Q: What does r²SCAN+U give for Ce2 O4 Pu1 Te1 (No. 123)?
A: The magnitude of the Ce spin magnetic moment with spin-orbit coupling is 0.81 μB, the magnitude of the Pu spin magnetic moment with spin-orbit coupling is 3.77 μB and the total spin moment M_spin with spin–orbit coupling (SOC) is 5.84 μB per formula unit.

Q: What does r2SCAN give for Co1 Fe3 (No. 166)?
A: The iron 3d density of states at the Fermi energy per eV per iron atom is 0.27 and the cobalt 3d density of states at the Fermi energy per eV per cobalt atom is 0.19.

Task: estimate the r²SCAN+rVV10 result for C10H12MnN2O6 (No. 15).
Answer: calculated minimum direct band gap 3.17 eV

Task: estimate the r2SCAN result for Pt8 Sb1 Zn2 (No. 12).
Answer: average Pt Bader charge -0.31 e, average Zn Bader charge 0.75 e and average Sb Bader charge 1.01 e